DFT results

| Crystal | Case | Theory | Remark | Result |
|---|---|---|---|---|
| a-InGaZnO4 at a low density of 5.53 g/cm³ | Zn atom (bonded to 4 O; 3.74 Å from the defect) at an O vacancy holding two H (charge +2; as one H on metal and a hydroxyl; the missing O was bonded to 2 In and 1 Zn; nearest metals In at 2.1 Å, In at 2.1 Å, Zn at 2.6 Å, Zn at 3.6 Å and Zn at 3.6 Å) | DFT (r2SCAN) | such values missed their lab check; a learned potential made the glass | C_Q (e²qQ/h) of ⁶⁷Zn 26.7 MHz; EFG asymmetry parameter η 0.32 |
| amorphous InGaZnO_x (In/Ga/Zn molar ratio 5/1/6) | Zn atom (bonded to 4 O at 1.91 to 2.22 Å), defect-free quenched configuration #1 | r2SCAN with semicore states | such values missed their lab check; a learned potential made the glass | C_Q (e²qQ/h) of ⁶⁷Zn 28.0 MHz |
| indium zinc oxide (amorphous, 1 In per 3 Zn) | Zn atom (bonded to 4 O at 1.97 to 2.10 Å), defect-free quenched configuration #3 | LAK on r2SCAN geometries | such values missed their lab check; a learned potential made the glass | C_Q (e²qQ/h) of ⁶⁷Zn 16.7 MHz |
| amorphous InGaZnO_x (In/Ga/Zn molar ratio 1/1/4) | Zn atom (bonded to 3 O; to 4 O without the defect; 1.91 Å from the defect) at an O vacancy (charge 0; the missing O was bonded to 4 Zn; nearest metals Zn at 1.5 Å, Zn at 1.8 Å, Zn at 1.9 Å, Zn at 2.8 Å and Zn at 3.3 Å) | LAK on r2SCAN geometries | such values missed their lab check; a learned potential made the glass | C_Q (e²qQ/h) of ⁶⁷Zn 17.1 MHz |
| indium zinc oxide (amorphous, 1 In per 2 Zn) | Zn atom (bonded to 4 O at 1.94 to 2.07 Å), defect-free quenched configuration #2 | HSE06 on r2SCAN geometries | such values missed their lab check; a learned potential made the glass | C_Q (e²qQ/h) of ⁶⁷Zn -19.9 MHz |
| amorphous InGaZnO_x (In/Ga/Zn molar ratio 3/1/2) | Zn atom (bonded to 4 O at 1.92 to 2.00 Å), defect-free quenched configuration #5 | HSE06 on r2SCAN geometries | such values missed their lab check; a learned potential made the glass | C_Q (e²qQ/h) of ⁶⁷Zn 24.9 MHz |
| amorphous In-Ga-Zn oxide (In:Ga:Zn = 4:2:3) | Zn atom (bonded to 4 O; 3.84 Å from the defect) at interstitial H (charge -1; as H on metal; nearest metals In at 1.9 Å, In at 1.9 Å, Ga at 2.8 Å, Ga at 2.9 Å and In at 3.2 Å) | HSE06 on r2SCAN geometries | such values missed their lab check; a learned potential made the glass; usually not the lowest form at this charge | C_Q (e²qQ/h) of ⁶⁷Zn 22.9 MHz |
| amorphous InGaZnO_x (In/Ga/Zn molar ratio 2/1/1) | Zn atom (bonded to 4 O; to 5 O without the defect; 3.50 Å from the defect) at an O vacancy holding one H (charge -1; as H on metal; the missing O was bonded to 2 In and 1 Ga; nearest metals In at 1.9 Å, Ga at 2.1 Å, In at 2.3 Å, Zn at 2.7 Å and Zn at 3.2 Å) | HSE06 on r2SCAN geometries | such values missed their lab check; a learned potential made the glass; it may ionize in a larger cell; metals trap two of the electrons, and in HSE06 such forms are almost never as stable as charge +1 | C_Q (e²qQ/h) of ⁶⁷Zn 38.0 MHz |
| amorphous In-Zn oxide (In:Zn = 1:1) | Zn atom (bonded to 4 O at 1.92 to 2.04 Å), defect-free, quenched sample 1 | DFT (r2SCAN) | such values missed their lab check; a learned potential made the glass | C_Q (e²qQ/h) of ⁶⁷Zn 18.5 MHz; EFG asymmetry parameter η 0.38 |